1. uncovered (0001) face of ruthenium, surface Ru atom (bonded to 9 Ru, and to C of the adsorbate; 0.1 Å above the adsorbate-free surface's top heavy atom) beside the adsorbed product of the step Me* → CH2* + H* (earlier: Me is adsorbed alone), coverage 0.99 per nm²: r2SCAN on r2SCAN+rVV10 geometries (remark: the product may have lower forms) Bader charge of Ru (ground state) 0.10 e, Bader charge of Ru (with the core hole, counting its charge) -0.22 e
2. an extra Ru atom in amorphous HfAl2O5, charge +4, mean over cells' lowest sites: DFT (r2SCAN) (remark: a learned potential made the glass) Bader charge of Ru 1.73 e, net spin moment 2 μB
3. Si(100)-(2×1):H with H–Si–Si–H dimers, Ru atom (in C7H10Ru; bonded to H and 5 C, and to 2 Si of the surface) of the adsorbed product of the step Si-H* + Ru(EtCp)(dmpd) → Si-Ru(EtCp)* + Hdmpd (dmpd = 2,4-dimethylpentadienyl), coverage 0.85 per nm²: r2SCAN on r2SCAN+rVV10 geometries (remark: the product may have lower forms) Bader charge of Ru (ground state) 0.21 e
4. bare RuAl(110), Ru atom (in C12H13Ru; bonded to 7 C, and to 2 Al and Ru of the surface) of reacted (benzene)(1,3-cyclohexadiene)ruthenium (split into C12H13Ru (on Al and Ru) and H (on Ru)), coverage 1.00 per nm²: r2SCAN on r2SCAN+rVV10 geometries (remark: other products may be lower) Bader charge of Ru (ground state) 0.01 e, Bader charge of Ru (with the core hole, counting its charge) -0.23 e, adsorbate's gain of Bader electrons with the core hole (which overstates the charge transfer) 0.92
5. single interstitial Ru atom in a-Ni50Ta50, relaxed from the largest voids, mean over sites: DFT (r2SCAN) (remark: a learned potential made the glass) Bader charge of Ru (at the easiest hop's saddle) -1.02 e, Bader volume of Ru (at the easiest hop's saddle) 17.3 Å³, magnetic moment of Ru (at the easiest hop's saddle) 0.0 μB, distance from Ru to its nearest atom (at the easiest hop's saddle) 2.39 Å
6. Ru_i in a-SiN:H ([H] = 20 at.%), charge +4, mean over cells' lowest sites: DFT (r2SCAN) (remark: the glass is a bond-switching model; charge or spin leaves the guest in some cells; an electronic state is unsure) Bader charge of Ru 0.97 e, net spin moment 0 μB
7. interstitial Ru atom in borosilicate glass with a B:Si ratio of 4:15, charge 0, mean over cells' lowest sites: DFT (r2SCAN) (remark: the glass is a bond-switching model) Bader charge of Ru 0.42 e, net spin moment 2 μB
8. single interstitial Ru atom in a-Si2N2O, charge +2, mean over cells' lowest sites: DFT (r2SCAN) (remark: a learned potential made the glass; the guest binds to a flaw of the glass in some cells) Bader charge of Ru 0.87 e, net spin moment 0.7 μB
9. TiAlN2 [I41/amd], Ru on Ti's site, an ordered alloy: DFT (r2SCAN) Bader charge of Ru 0.98 e, magnetic moment of Ru 0.0 μB, relaxation volume 0.1 Å³, shortest Ru-N distance 2.12 Å
10. extra Ru atom in OSG (SiCOH) in which one quarter of the bridges are CH2, charge +1, mean over cells' lowest sites: DFT (r2SCAN) (remark: the glass is a bond-switching model) Bader charge of Ru 0.79 e, net spin moment 3 μB
11. one Ru atom on suspended single-layer 1H-MoS2 with one O substituting for S on the upper side, where it lands from above: r2SCAN+rVV10 Bader charge of Ru 0.50 e, Hirshfeld moment of Ru 1.50 μB, net spin moment 2 μB, shortest Ru-O distance 2.21 Å, shortest Ru-S distance 2.24 Å, shortest Ru-Mo distance 2.62 Å
12. Mo2N [I41/amd], Ru migration by the vacancy mechanism, on Mo's site, paired with a vacancy of Mo: DFT (r2SCAN) Bader charge of Ru (in the lowest state) -0.58 e, magnetic moment of Ru (in the lowest state) 0.0 μB, relaxation volume (in the lowest state) -3.2 Å³, shortest Ru-N distance (in the lowest state) 2.09 Å
13. one Ru atom on free-standing monolayer 1H-WSe2 with two neighbouring Se vacancies in the upper face, where it lands from below: r2SCAN+rVV10 Bader charge of Ru 0.21 e, Hirshfeld moment of Ru 1.40 μB, net spin moment 2 μB, shortest Ru-Se distance 2.36 Å, shortest Ru-W distance 2.73 Å
14. dimolybdenum carbide (Mo2C) [Pbcn], substitutional Ru impurity at the Mo site (RuMo): DFT (r2SCAN) Bader charge of Ru 0.05 e, magnetic moment of Ru 0.0 μB, relaxation volume -1.5 Å³, shortest Ru-C distance 2.07 Å
15. single Ru atom inserted into an organosilicate glass network (SiCOH) with a 2:3 ratio of methyl groups to Si atoms, charge +2, mean over cells' lowest sites: DFT (r2SCAN) (remark: the glass is a bond-switching model) Bader charge of Ru 1.32 e, net spin moment 3.5 μB